* VAu2 [I4/mmm]: HSE06 (remark: not the ground state) theoretical band gap E_g 0.00 eV
* ordered In₀.₅Ga₀.₅As₀.₅P₀.₅ [P4̄m2], under uniaxial strain of -0.75% in the [001] direction: HISS theoretical band gap E_g 1.70 eV
* ordered Mg₀.₅Hg₀.₅S [Pmn2₁]: r2SCAN theoretical band gap E_g 1.31 eV
* ZrMoSe₂Te₂ [P2/m]: M06-SX theoretical band gap E_g 0.00 eV
* Sc₄Co [I4/m], under biaxial strain of -0.5% in the (100) plane: HSE06 theoretical band gap E_g 0.00 eV
* Cs₂NbOF₅ [I4mm]: DD-RSH-CAM+SOC theoretical band gap E_g 9.83 eV
* LiCuGa2SeS3 [Cm]: HSE06 theoretical band gap E_g 2.15 eV
* CdAlSiN₃ [P2₁], under biaxial strain of +3% in the (100) plane: GLLB-SC theoretical band gap E_g 3.27 eV
* Y₆InBiCO [F4̄3m]: HSE12 theoretical band gap E_g 0.00 eV
* K3ZnF6 [P-1], -1.5% biaxial strain in the (001) plane: r²SCAN+D3(BJ) (remark: doubtful: a missing or small moment may come from starting with too little spin, or none) theoretical band gap E_g 0.00 eV
* Zr3AlC [Pm-3m]: HISS theoretical band gap E_g 0.00 eV
* NaLuRuH₆ [F4̄3m]: HSE06 theoretical band gap E_g 4.05 eV
* YCu2P2 [P-3m1]: LDA (VWN)+SOC theoretical band gap E_g 0.00 eV
* Mg₆NbV₂Pb₃ [C2/m]: PBEsol theoretical band gap E_g 0.00 eV
* Cu₂Al₃ [P3̄m1], under uniaxial strain of +2% in the [112̄0] direction: PBEsol theoretical band gap E_g 0.00 eV
* MgSnO₂ [I4mm], under biaxial strain of +1% in the (100) plane: HSE06+D3 theoretical band gap E_g 2.94 eV
* ordered Hg₀.₂₅Zn₀.₅Cd₀.₂₅S₀.₂₅Se₀.₇₅ [Cm], under biaxial strain of -0.75% in the (001) plane: r²SCANh theoretical band gap E_g 1.31 eV
* Y₂PtAl [Amm2]: MS-PBEl theoretical band gap E_g 0.00 eV
* Ta2Rh2In [I4/mmm]: LDA theoretical band gap E_g 0.00 eV
* Ta₂SiC [R3̄m], in the unit cell of Ta₂GaC: r²SCAN+D3(BJ) theoretical band gap E_g 0.00 eV
* Sn2Si2CGe3 [Cm]: HISS theoretical band gap E_g 0.15 eV
* MgCdMo2N4 [P-3m1], on the lattice of MgZnMo2N4: optB88-vdW theoretical band gap E_g 0.34 eV
* GeTe₂ [P3₁21]: HSE06 theoretical band gap E_g 0.92 eV [experiment: GeTe2 (phase not stated): optical gap 0.82 eV (film, annealed at 100 °C, partly crystallised, Tauc plot)]
* PdTe₃Se₂ [P2/m]: HSE06 theoretical band gap E_g 0.00 eV